According to r²SCAN, LaPdPb (space group No. 189) has a relative increase in electrical resistivity with temperature at 300 K of 0.34 % per K, a 77 K resistivity of 12 uOhm cm, a 300 K resistivity of a 8 nm line along the most conductive of the three axes of 49 uOhm cm, an electronic mean free path λ at T = 300 K weighted by contribution to the current of 9.0 nm, a transport relaxation time τtr (Drude model, 300 K) of 20 fs and a κel at 300 K from the Wiedemann–Franz relation of 14 W/m·K.
According to r²SCAN+rVV10, PbCN2 (space group No. 62) has an average vibrational frequency of the lead atoms of 74 1/cm, an average vibrational frequency of the carbon atoms of 830 1/cm and an average vibrational frequency of the nitrogen atoms of 526 1/cm.
According to r²SCAN, alpha-Mg2GeO4 has an rms displacement u_rms of O along [100] at T = 298 K of 0.077 Å, an rms displacement of O along the b axis at 298 K of 0.076 Å and an rms vibrational amplitude of oxygen in the c direction at 298 K of 0.069 Å.
According to HSE06 with spin–orbit coupling, free holes in KCa(CO3)F (space group No. 187) has a thermopower S with 1e+18 carriers/cm³ at 300 K of 644 μV K⁻¹, a thermopower S with 1e+19 carriers/cm³ at 300 K of 445 μV K⁻¹, a thermopower S with 1e+20 carriers/cm³ at 300 K of 247 μV K⁻¹ and a thermopower S with 1e+21 carriers/cm³ at 300 K of 66 μV K⁻¹.
According to r²SCAN, Sc4S3 (space group No. 65) has an rms displacement u_rms of Sc along [100] at T = 298 K of 0.084 Å, an rms displacement of Sc along the b axis at 298 K of 0.086 Å, an rms vibrational amplitude of scandium in the c direction at 298 K of 0.087 Å, an rms displacement u_rms of S along [100] at T = 298 K of 0.079 Å, an rms displacement of S along the b axis at 298 K of 0.076 Å and an rms vibrational amplitude of sulfur in the c direction at 298 K of 0.074 Å.
According to r²SCAN+U, AgMgCrF6 (space group No. 163) (for T = 300 K) has a lattice component of thermal conductivity (κl) of 2.2 W/m·K, an isotopically pure lattice thermal conductivity of 2.2 W/m·K, a lattice thermal conductivity at a grain size of 100 nm of 1.9 W/m·K, a lattice contribution to the thermal diffusivity of 0.85 mm²/s, an isochoric heat capacity Cv of 2.54 MJ/(m³ K) and an anharmonic phonon line width in % of frequency (heat-capacity-weighted average) of 2.8.
According to r²SCAN, Ba5Au2O8 (space group No. 139) has a 1D u_rms(Ba) at 0 K of 0.039 Å, a 1D u_rms(Au) at 0 K of 0.030 Å and a 1D u_rms(O) at 0 K of 0.060 Å.
At the r²SCAN+rVV10 level, BiAsTe3 (space group No. 11) shows a ΔE_hull of 56 meV per atom, a cohesive energy of the solid of 2.70 eV per atom, a density of 6.74 g/cm^3 and a spin-orbit-corrected formation energy per atom of -0.041 eV per atom.
According to HSE06 with spin–orbit coupling, holes in La3InO6 (space group Cmc21) has a thermopower S with 1e+18 carriers/cm³ at 600 K of 762 μV K⁻¹, a thermopower S with 1e+19 carriers/cm³ at 600 K of 563 μV K⁻¹, a thermopower S with 1e+20 carriers/cm³ at 600 K of 366 μV K⁻¹ and a thermopower S with 1e+21 carriers/cm³ at 600 K of 176 μV K⁻¹.
At the r²SCAN level, PuOF (space group No. 129) shows a magnetic moment of 0.00 μB per atom.
According to r²SCAN with spin–orbit coupling, free holes in MgHgSi2As4 (space group No. 82) (remark: The undoped crystal's own electrons and holes change the coefficient by 10 μV/K or more up to 10¹⁸ per cm³ at 900 K, and the second set's often at heavier doping and lower temperature too. Those values hang on the gap, and on giving electrons and holes the same relaxation time. r2SCAN usually makes a gap too narrow. HSE06 gives these bands a gap of 1.46 eV) has a thermopower S with 1e+18 carriers/cm³ at 300 K of 449 μV K⁻¹, a thermopower S with 1e+19 carriers/cm³ at 300 K of 272 μV K⁻¹, a thermopower S with 1e+20 carriers/cm³ at 300 K of 156 μV K⁻¹ and a thermopower S with 1e+21 carriers/cm³ at 300 K of 80 μV K⁻¹.
At the r²SCAN and HSE06 level, CaBiF6 (space group No. 148) shows a frequency of the most intense IR-active phonon of 383 1/cm, an infrared intensity IIR of the strongest IR-active phonon of 1119 km/mol, a ΣI_IR of 2270 km/mol and a max. polar LO freq. of 515 1/cm.
At the r²SCAN+U level, perovskite CaCrO3 shows an average vibrational frequency of the calcium atoms of 212 1/cm, an average vibrational frequency of the chromium atoms of 315 1/cm and an average vibrational frequency of the oxygen atoms of 430 1/cm.
According to r²SCAN with spin–orbit coupling, electrons in K2PtH4 (space group P42/mnm) has a thermopower S with 1e+18 carriers/cm³ at 300 K of -587 μV K⁻¹, a thermopower S with 1e+19 carriers/cm³ at 300 K of -390 μV K⁻¹, a thermopower S with 1e+20 carriers/cm³ at 300 K of -204 μV K⁻¹ and a thermopower S with 1e+21 carriers/cm³ at 300 K of -69 μV K⁻¹.
At the r²SCAN+rVV10 level, ZrGeSeS3 (space group No. 36) (for T = 600 K) shows a median speed of heat-carrying phonons along the lowest-κ direction of 1.3 km s⁻¹ and a median lifetime of heat-carrying phonons along the direction of lowest thermal conductivity of 30 ps.
According to r²SCAN+rVV10, YBiOS2 (space group P4/nmm) (at 600 K) has a median heat-carrier speed in the most thermally conductive direction of 2.3 km s⁻¹ and a median phonon scattering time for heat-carrying modes in the direction of best heat conduction of 1.5 ps.
According to r²SCAN, Zn2SnGeN4 (space group No. 82) has a largest linear electro-optic coefficient of 0.79 pm/V, a maximum electro-optic figure of merit n³r of 13.0 pm/V and a largest n³r divided by the dielectric constant along the field of 1.15 pm/V.
At the r²SCAN level, RhSnSbO6 (space group No. 102) shows a vibrational Helmholtz energy A_vib at 50 K of 75 meV per atom, a vibrational Helmholtz energy A_vib at 100 K of 74 meV per atom, a vibrational Helmholtz energy A_vib at 200 K of 67 meV per atom, a vibrational Helmholtz energy A_vib at 298 K of 53 meV per atom, a vibrational Helmholtz energy A_vib at 600 K of -23 meV per atom and a vibrational Helmholtz energy A_vib at 1000 K of -178 meV per atom.
According to r²SCAN, La2Ru5Ga9 (space group No. 139) has an energy of the highest-frequency phonon mode of 34 meV.
At the r²SCAN level, post-perovskite CaRhO3 shows a mean force-constant self-term for Ca of 127 N/m, a mean force-constant self-term for Rh of 486 N/m and a mean force-constant self-term for O of 192 N/m.
According to r²SCAN, Zr2N (space group I41/amd) has a relative increase in electrical resistivity with temperature at 300 K of 0.40 % per K, a 77 K resistivity of 5.9 uOhm cm, a 300 K resistivity of a 8 nm line along the most conductive of the three axes of 67 uOhm cm, an electronic mean free path λ at T = 300 K weighted by contribution to the current of 4.9 nm, a transport relaxation time τtr (Drude model, 300 K) of 10 fs and a κel at 300 K from the Wiedemann–Franz relation of 16 W/m·K.
At the r²SCAN+rVV10 level, PbVO3Cl (space group No. 62) shows an average vibrational frequency of the lead atoms of 62 1/cm, an average vibrational frequency of the vanadium atoms of 368 1/cm, an average vibrational frequency of the oxygen atoms of 434 1/cm and an average vibrational frequency of the chlorine atoms of 167 1/cm.
According to r²SCAN with spin–orbit coupling, SrAgTeF (space group No. 129) has an undoped Seebeck coefficient at 900 K in the density-of-states scattering model of -879 μV K⁻¹.
At the r²SCAN+U level, double perovskite Y2NiRuO6 shows a 1D u_rms(Y) at 0 K of 0.036 Å, a 1D u_rms(Ni) at 0 K of 0.038 Å, a 1D u_rms(Ru) at 0 K of 0.030 Å and a 1D u_rms(O) at 0 K of 0.055 Å.
At the r²SCAN with spin–orbit coupling level, free holes in LaP2 (space group No. 9) (remark: The undoped crystal's own electrons and holes change the coefficient by 10 μV/K or more up to 10¹⁸ per cm³ at 600 K and up to 10¹⁹ at 900 K, and the second set's often at heavier doping and lower temperature too. Those values, of which some even have their sign reversed, hang on the gap, and on giving electrons and holes the same relaxation time. r2SCAN usually makes a gap too narrow. HSE06 gives these bands a gap of 1.02 eV) shows a thermopower S with 1e+18 carriers/cm³ at 600 K of 577 μV K⁻¹, a thermopower S with 1e+19 carriers/cm³ at 600 K of 397 μV K⁻¹, a thermopower S with 1e+20 carriers/cm³ at 600 K of 212 μV K⁻¹ and a thermopower S with 1e+21 carriers/cm³ at 600 K of 78 μV K⁻¹.
According to r²SCAN and r²SCAN+rVV10, Ag2TeSeS2 (space group No. 9) (remark: signs depend on the cell's orientation) has a clamped-ion electro-optic coefficient r33 of 3.12 pm/V, a clamped-ion electro-optic coefficient r23 of 1.53 pm/V, a clamped-ion electro-optic coefficient r42 of 1.75 pm/V, a clamped-ion electro-optic coefficient r31 of -3.76 pm/V, a clamped-ion electro-optic coefficient r53 of -3.30 pm/V and a clamped-ion electro-optic coefficient r13 of 1.37 pm/V.
At the r²SCAN level, thiospinel ZnCr2S4 (for T = 300 K) shows a frequency below which phonons contribute 50% of κL in 100 nm grains of 89 1/cm and a frequency below which phonons contribute 90% of κL in 100 nm grains of 197 1/cm.
According to r²SCAN, BaSrSn (space group No. 62) (for T = 300 K) has an intragrain lattice thermal conductivity along a for a grain size of 100 nm of 0.74 W/m·K, a grain-interior phonon thermal conductivity parallel to b at 100 nm grain size of 0.88 W/m·K and a c-axis κph within one 100 nm crystallite of 0.88 W/m·K.
According to HSE06 with spin–orbit coupling, electrons in MgTiTeO6 (space group P-31c) has a thermopower S with 1e+18 carriers/cm³ at 900 K of -712 μV K⁻¹, a thermopower S with 1e+19 carriers/cm³ at 900 K of -514 μV K⁻¹, a thermopower S with 1e+20 carriers/cm³ at 900 K of -319 μV K⁻¹ and a thermopower S with 1e+21 carriers/cm³ at 900 K of -149 μV K⁻¹.
According to r²SCAN with spin–orbit coupling, free holes in KBiO2 (space group No. 15) has a maximum PF/τ at 300 K of 8.7 ×10¹⁰ W/(m K² s), a maximum PF/τ at 600 K of 23 ×10¹⁰ W/(m K² s) and a maximum PF/τ at 900 K of 32 ×10¹⁰ W/(m K² s).
According to r²SCAN, tetragonal Lu2Ge2O7 (remark: signs depend on the cell's orientation) has a r41 of 0.08 pm/V.
According to HSE06, Cs3YF6 (space group I4/mmm) has an electronic dielectric constant of 2.02, a refractive index n of 1.42, a linear birefringence of 0.032, an optical reflectivity at photon energies below Eg of 0.030 and an optical polarizability of 15.4 Å³ per formula unit.